Calculated properties

With DFT (r2SCAN), we obtain for La2Pd2Sb (P4/mbm, no. 127) an average QTAIM charge of La of 1.48 e, an average QTAIM charge of Pd of -1.02 e and an average QTAIM charge of Sb of -0.92 e.
Calculations on Tl2CrPaS4 (P2/m, no. 10) with DFT (r2SCAN) yield an average QTAIM charge of Tl of 0.56 e, an average QTAIM charge of Cr of 1.23 e, an average QTAIM charge of Pa of 2.21 e and an average QTAIM charge of S of -1.14 e.